Computed values

1. ScSb₃Te₆ (R3̄m): r2SCAN and r2SCAN+rVV10 highest polar longitudinal frequency 205 cm-1
2. Ag₂CuP₄O₁₂ (C2/c): r2SCAN and HSE06 highest polar longitudinal frequency 1310 cm-1